Computed values

When the reaction O-H* + HfCp2Cl2 → O-Hf(C5H5)Cl2* + CpH (HfCp2Cl2 = dichlorobis(cyclopentadienyl)hafnium) at a full inhibitor layer of aniline (bound by aniline + OH* → C6H6N* + H2O; 4.2 per nm²), less one molecule per cell, on amorphous HfO2 with 6.7 OH per nm² (1.19 nm² cell) is calculated with r2SCAN+rVV10 (remark: not checked against measurements; from a constrained structure, not a true saddle; one patch of a glass that a learned potential made), the transition-state energy (relative to the separated reactants) is 1.52 eV, the activation barrier (from the adsorbed state) is 2.43 eV and the shift of the transition-state energy by the inhibitor (inhibited less uninhibited surface, each at its best site) is 2.23 eV. We ran r2SCAN+rVV10 on the reaction Si-F + NH3 → Si-NH2 + HF of one molecule with one Si-F bond in fluorosilicate glass (SiOF) with 7% F (modelled as Si36F8O68) (at one 1.58 Å bond picked for a low transition state, with the attacked Si bonded to F at 1.58, O at 1.60, O at 1.61 and O at 1.62 Å, and the leaving F to Si at 1.58 Å, the 2nd of 2 such) (remark: barely checked against measurements; the glass is a bond-switching model; other bonds change too; probably about 0.2 eV too low, to judge by coupled cluster on molecules; the highest of 2 saddles) and found that its transition-state energy (relative to the free gas and the empty glass) is 0.46 eV and its activation barrier (from the molecule's lowest state beside the bond) is 0.99 eV. We ran rev-vdW-DF2//r2SCAN+rVV10 on the reaction [C2H3O2]* + RuCpEt(CO)2 → [C2H3O2]Ru(C5H5)Et(CO)* + CO (RuCpEt(CO)2 = dicarbonyl(cyclopentadienyl)(ethyl)ruthenium) at a full inhibitor layer of acetic acid (bound by AcOH + NH2* → C2H3O2* + NH3; 4.3 per nm²) on a-Si3N4 with 4.3 NH2/nm² and 4.3 NH/nm² (lateral cell area: 1.16 nm²) (remark: not checked against measurements; from a constrained structure, not a true saddle; its edge-sharing tetrahedra may be unusually reactive; one patch of a glass that a learned potential made; the slab has a lower form) and found that its transition-state energy (relative to the separated reactants) is 1.46 eV and its activation barrier (from the adsorbed state) is 2.19 eV. When the reaction HfCl4 → HfCl3* + Cl* at a full inhibitor layer of pyridine (bound by pyridine → C5H4N* + H*; 3.8 per nm²), less one molecule per cell, on clean C54-TiSi2(001) surface (lateral cell area: 1.57 nm²) is calculated with r2SCAN+rVV10 (remark: not checked against measurements; a higher saddle may lie on the way; the slab has a lower form), the transition-state energy (relative to the separated reactants) is -0.41 eV, the activation barrier (from the adsorbed state) is 0.66 eV and the shift of the transition-state energy by the inhibitor (inhibited less uninhibited surface, each at its best site) is 2.99 eV. We ran rev-vdW-DF2//r2SCAN+rVV10 on the reaction O-[C3H9Si]* + HfCl4 → O-HfCl3* + [C3H9Si]Cl at a full inhibitor layer of (dimethylamino)trimethylsilane (bound by SiMe3(NMe2) + H* → SiC3H9* + C2H7N; 3.9 per nm²), less one molecule per cell, on a-Ta2O5 slab with 4.7 surface OH per nm² (lateral cell area: 1.27 nm²) (remark: not checked against measurements; one patch of a glass that a learned potential made; the slab has a lower form) and found that its transition-state energy (relative to the separated reactants) is 1.38 eV, its activation barrier (from the adsorbed state) is 1.97 eV, its reaction energy (from the separated reactants to the adsorbed products) is 0.54 eV and its reaction energy (from the separated reactants to the separated products) is 0.01 eV. We ran HSE06-D3(BJ)//r2SCAN+rVV10 on the reaction Ru(tmm)(CO)3 → Ru(tmm)(CO)2* + CO (Ru(tmm)(CO)3 = tricarbonyl(trimethylenemethane)ruthenium) at a full inhibitor layer of aniline (bound by aniline + OH* → C6H6N* + H2O; 4.2 per nm²) on Cu2O(100) with 5.6 bridging OH per nm² (a model of copper's native oxide) (1.43 nm² cell) (remark: not checked against measurements; from a constrained structure, not a true saddle) and found that its transition-state energy (relative to the separated reactants) is 4.04 eV, its activation barrier (from the adsorbed state) is 4.57 eV and its shift of the transition-state energy by the inhibitor (inhibited less uninhibited surface, each at its best site) is 3.01 eV. When the reaction O-H* + MoO2Cl2 → O-MoO2Cl* + HCl at a full inhibitor layer of tris(dimethylamino)(methyl)silane (bound by SiMe(NMe2)3 + H* → SiC5H15N2* + C2H7N; 1.4 per nm²) on a-SiO2 slab with 4.1 surface OH per nm² (lateral cell area: 1.45 nm²) is calculated with optB88-vdW//r2SCAN+rVV10 (remark: not checked against measurements; one patch of a glass that a learned potential made; the slab has a lower form), the transition-state energy (relative to the separated reactants) is -0.04 eV, the activation barrier (from the adsorbed state) is 0.69 eV, the reaction energy (from the separated reactants to the adsorbed products) is -0.13 eV and the reaction energy (from the separated reactants to the separated products) is -0.01 eV. We ran rev-vdW-DF2//r2SCAN+rVV10 on the reaction MoCp2H2 → C10H11Mo* + H* (by C-H scission; MoCp2H2 = bis(cyclopentadienyl)dihydridomolybdenum) at a full inhibitor layer of (dimethylamino)trimethylsilane (bound by SiMe3(NMe2) → SiC5H14N* + ½ H2; 2.0 per nm²) on clean Mo(110) (lateral cell area: 1.54 nm²) (remark: not checked against measurements; the inhibitors move aside, over an unknown barrier; the top may be a constrained point on the way into the layer) and found that its transition-state energy (relative to the separated reactants) is 0.09 eV and its shift of the transition-state energy by the inhibitor (inhibited less uninhibited surface, each at its best site) is 2.85 eV. When the reaction Si-C + NH3 → Si-NH2 + H-C of one molecule with one Si-C bond in Si40O40N18C10H14 model of amorphous SiOCN with 11 at.% hydrogen (minimum over the sampled bonds of this type) is calculated with r2SCAN on r2SCAN+rVV10 geometries (remark: barely checked against measurements; the glass is a bond-switching model; probably about 0.2 eV too low, to judge by coupled cluster on molecules), the transition-state energy (relative to the free gas and the empty glass) is 0.47 eV. We ran r2SCAN+rVV10 on the reaction TiCl4 → TiCl3* + Cl* at a full inhibitor layer of aniline (bound by aniline → C6H6N* + ½ H2; 1.9 per nm²) on clean Ru(0001) (lateral cell area: 1.57 nm²) (remark: not checked against measurements) and found that its transition-state energy (relative to the separated reactants) is -2.76 eV, its activation barrier (from the adsorbed state) is 0.04 eV, its shift of the transition-state energy by the inhibitor (inhibited less uninhibited surface, each at its best site) is 0.57 eV and its reaction energy (from the separated reactants to the adsorbed products) is -2.91 eV. When the reaction Si-O + HF → Si-F + H-O of one molecule with one Si-O bond in methyl-terminated OSG (SiCOH) with Me/Si ≈ 0.67 (Si27C18O45H54 cell) (mean of representative bonds, n = 3) is calculated with rev-vdW-DF2 on r2SCAN+rVV10 geometries (remark: barely checked against measurements; the glass is a bond-switching model; probably about 0.2 eV too low, to judge by coupled cluster on molecules), the transition-state energy (relative to the free gas and the empty glass) is 0.93 eV and the activation barrier (from the molecule's lowest state beside the bond) is 1.06 eV. We ran PBE0-D3(BJ) on r2SCAN+rVV10 geometries on the reaction Zr-O + NH3 → Zr-NH2 + H-O of one molecule with one Zr-O bond in amorphous ZrO2 (mean over 2 typical bonds) (remark: barely checked against measurements; a learned potential made the glass; probably about 0.2 eV too low, to judge by coupled cluster on molecules; the search is unsure in glasses with a metal; the molecule may have easier ways to react; at some sites the attacked bond doesn't fully break; at some sites it includes a lasting rearrangement of the glass) and found that its transition-state energy (relative to the free gas and the empty glass) is 2.52 eV. We ran PBE0-D3(BJ) on r2SCAN+rVV10 geometries on the reaction Si-O + H2O → Si-OH + H-O of one molecule with one Si-O bond in amorphous Na2Si2O5 (mean over 3 typical bonds) (remark: barely checked against measurements; a learned potential made the glass; probably about 0.2 eV too low, to judge by coupled cluster on molecules; the search is unsure in glasses with a metal; at some sites the attacked bond doesn't fully break; at some sites it includes a lasting rearrangement of the glass; at some sites a higher saddle may lie on the way) and found that its transition-state energy (relative to the free gas and the empty glass) is 1.16 eV. We ran ωB97M-V//r2SCAN+rVV10 with a CCSD(T) cluster correction on the reaction SiH2(g) + CH3* → CH2(SiH3)* (insertion in a surface bond) at a surface C atom on 4H-polytype SiC(000-1) otherwise covered by H (H on an adjacent C, 0.98 nm² surface cell) (remark: not checked against measurements; a structure isn't fully relaxed) and found that its transition-state energy (relative to the separated reactants) is 0.59 eV. When the reaction O-H* + MoF6 → O-MoF5* + HF at a full inhibitor layer of acetic acid (bound by AcOH + OH* → C2H3O2* + H2O; 5.4 per nm²), less one molecule per cell, on a-Al2O3 slab with 7.2 surface OH per nm² (lateral cell area: 1.11 nm²) is calculated with rev-vdW-DF2//r2SCAN+rVV10 (remark: not checked against measurements; one patch of a glass that a learned potential made; the reference layer relaxed to a lower form; the slab has a lower form), the transition-state energy (relative to the separated reactants) is 1.38 eV, the activation barrier (from the adsorbed state) is 1.75 eV, the shift of the transition-state energy by the inhibitor (inhibited less uninhibited surface, each at its best site) is 2.23 eV, the reaction energy (from the separated reactants to the adsorbed products) is 0.01 eV and the reaction energy (from the separated reactants to the separated products) is 0.42 eV. When the reaction Si-C + HF → Si-F + H-C of one molecule with one Si-C bond in amorphous silicon oxycarbide with 9% C and no H (modelled as Si42C10O64) (at one 2.05 Å bond picked for a low transition state, with the attacked Si bonded to 2 O and 2 C, and the leaving C to 4 Si at angles of 100°, 101° and 113° to the bond) is calculated with r2SCAN on r2SCAN+rVV10 geometries (remark: barely checked against measurements; the glass is a bond-switching model; probably about 0.2 eV too low, to judge by coupled cluster on molecules), the transition-state energy (relative to the free gas and the empty glass) is 1.00 eV and the activation barrier (from the molecule's lowest state beside the bond) is 1.30 eV. When the reaction Hf(NMe2)4 → Hf(NMe2)3* + NMe2* (Hf(NMe2)4 = tetrakis(dimethylamido)hafnium) at a full inhibitor layer of trimethoxy(propyl)silane (bound by Si(nPr)(OMe)3 → SiC6H15O3* + ½ H2; 1.8 per nm²) on bare Pt(111) (1.67 nm² cell) is calculated with rev-vdW-DF2//r2SCAN+rVV10 (remark: not checked against measurements; an unconfirmed saddle), the transition-state energy (relative to the separated reactants) is 0.38 eV, the activation barrier (from the adsorbed state) is 0.98 eV and the shift of the transition-state energy by the inhibitor (inhibited less uninhibited surface, each at its best site) is 2.94 eV. We ran optB88-vdW//r2SCAN+rVV10 on the reaction Hf(NEtMe)4 → C12H31HfN4* + H* (by C-H scission; Hf(NEtMe)4 = tetrakis(ethylmethylamido)hafnium) at a full inhibitor layer of aniline (bound by aniline → C6H6N* + ½ H2; 2.0 per nm²) on clean W(110) (lateral cell area: 1.48 nm²) (remark: not checked against measurements; an unconfirmed saddle) and found that its transition-state energy (relative to the separated reactants) is -0.70 eV, its activation barrier (from the adsorbed state) is 0.59 eV and its shift of the transition-state energy by the inhibitor (inhibited less uninhibited surface, each at its best site) is 2.02 eV. When the reaction Ru(tmm)(CO)3 → Ru(tmm)(CO)2* + CO (Ru(tmm)(CO)3 = tricarbonyl(trimethylenemethane)ruthenium) at a full inhibitor layer of (dimethylamino)trimethylsilane (bound by SiMe3(NMe2) + H* → SiC3H9* + C2H7N; 2.7 per nm²), less one molecule per cell, on amorphous MoO3 with 4.1 OH/nm² (model of the native oxide on Mo) (lateral cell area: 1.46 nm²) is calculated with rev-vdW-DF2//r2SCAN+rVV10 (remark: not checked against measurements; from a constrained structure, not a true saddle; one patch of a glass that a learned potential made), the transition-state energy (relative to the separated reactants) is 1.15 eV and the shift of the transition-state energy by the inhibitor (inhibited less uninhibited surface, each at its best site) is -0.06 eV. We ran r2SCAN on r2SCAN+rVV10 geometries on the reaction Si-N + H2 → Si-H + H-N of one molecule with one Si-N bond in Si28B24N54C8H10 model of amorphous SiBCN with 8 at.% hydrogen (one 1.97 Å bond, chosen for its low-lying saddle point, between the attacked Si (bonded to 4 N) and the leaving N (bonded to 1 B and 3 Si, at 82°, 106° and 126° to the bond)) (remark: barely checked against measurements; the glass is a bond-switching model; this glass's gap and easiest reactions may be those of defects; probably about 0.2 eV too low, to judge by coupled cluster on molecules) and found that its transition-state energy (relative to the free gas and the empty glass) is 0.90 eV and its activation barrier (from the molecule's lowest state beside the bond) is 0.91 eV. We ran optB88-vdW//r2SCAN+rVV10 on the reaction O-H* + MoO2Cl2 → O-MoO2Cl* + HCl at a full inhibitor layer of butylphosphonic acid (bound by BuPO3H2 + OH* → PC4H10O3* + H2O; 3.4 per nm²) on amorphous TiO2 with 4.1 OH per nm² (1.46 nm² cell) (remark: not checked against measurements; a higher saddle may lie on the way; an unconfirmed saddle; one patch of a glass that a learned potential made) and found that its transition-state energy (relative to the separated reactants) is 2.26 eV, its activation barrier (from the adsorbed state) is 3.00 eV and its shift of the transition-state energy by the inhibitor (inhibited less uninhibited surface, each at its best site) is 3.03 eV. When the reaction Si-N + NH3 → Si-NH2 + H-N of one molecule with one Si-N bond in Si44N62H26 model of a-SiN:H with 20% hydrogen content (minimum over the sampled bonds of this type) is calculated with r2SCAN+rVV10 (remark: barely checked against measurements; the glass is a bond-switching model; probably about 0.2 eV too low, to judge by coupled cluster on molecules; includes a lasting rearrangement of the glass), the transition-state energy (relative to the free gas and the empty glass) is 0.16 eV. We ran r2SCAN+rVV10 on the reaction AsH2C(CH3)3(g) → AsHC(CH3)3* + H* (dissociative adsorption) at two neighbouring rebonded atoms at a step's foot (bare Si and bare Si) on clean Si(001)-(2×1) terraces separated by rebonded SB steps (4.73 nm² slab cell) (remark: this method missed its lab check on barriers; the steps were kept buckled, though a level form with spins is lower in some methods) and found that its transition-state energy (relative to the separated reactants) is -1.41 eV. We ran rev-vdW-DF2//r2SCAN+rVV10 on the reaction O-H* + Hf(NMe2)4 → O-Hf(NMe2)3* + HNMe2 (Hf(NMe2)4 = tetrakis(dimethylamido)hafnium) at a full inhibitor layer of trimethoxy(propyl)silane (bound by Si(nPr)(OMe)3 + H* → SiC5H13O2* + CH4O; 1.8 per nm²) on O-terminated TiN(111) with 1 ML O on the sites of the next N layer and H on 1/3 of the O atoms (lateral cell area: 1.62 nm²) (remark: not checked against measurements; an unconfirmed saddle) and found that its transition-state energy (relative to the separated reactants) is 1.87 eV and its activation barrier (from the adsorbed state) is 2.67 eV.